DFT results

Formula  Space group  Case  Method  Remark  Substitutional energy [eV]
tetragonal ZrTiPd  P4/nmm, no. 129  point defect W_Zr, 1 in 8  PBEsol  -  1.13
hexagonal Rb2NaAs  P6_3/mmc, no. 194  point defect Ge_As, 1 in 8  mBEEF  doubtful: it includes the strain energy of another functional's geometry  2.18
Ba2Au7Bi  P-4m2  Pb substituting for Bi, 1 in 4  r²SCAN+rVV10  -  0.05
triclinic NiAu5In4  P-1, no. 2  point defect Ga_In (next to 4 Au and 2 Ni), 1 in 12  HSE06  -  0.11
tetragonal Pd2AuAl  P4/mmm, no. 123  point defect Cu_Pd, 1 in 16  r2SCAN  -  0.97
Y2WO6  P42/mnm  Nb substituting for W, 1 in 4  N12  doubtful: it includes the strain energy of another functional's geometry  0.21
tetragonal Cu3AsS4  I-42m, no. 121  point defect In_Cu (site 1 of 2), 1 in 12  PET-MAD-S 1.6 (machine-learned potential)  -  -0.03
tetragonal Ag5ZnIn  P4/mmm, no. 123  point defect Mg_In, 1 in 4  r2SCAN  -  -0.31
monoclinic TaCl4  C2/m, no. 12  point defect Sb_Ta, 1 in 12  r²SCAN+D3(BJ)  -  3.50
orthorhombic MnAl2  Cmcm, no. 63  point defect Tl_Al (next to 6 Al and 6 Mn), 1 in 24  PBEsol  not the ground state  2.10
tetragonal SnSi5C6  P-4m2, no. 115  point defect Ga_Sn, 1 in 4  HSE06  doubtful: it includes the strain energy of another functional's geometry  -0.50
full-Heusler MnCo2Si  -  point defect As_Si, 1 in 8  r²SCAN+rVV10  -  1.08
cubic Zr6GaBi  Pm-3, no. 200  point defect Hf_Zr, 1 in 24  PBEsol  -  0.22
AuGa  Pnma  Ni substituting for Au, 1 in 16  PBEsol  -  -0.12
tetragonal CaPd4Ge2  P4_2/mnm, no. 136  point defect Li_Pd, 1 in 16  MS0  doubtful: it includes the strain energy of another functional's geometry  0.27
laitakarite (Bi4Se3)  -  point defect Te_Se (3-fold site), 1 in 12  optB88-vdW  doubtful: it includes the strain energy of another functional's geometry  0.28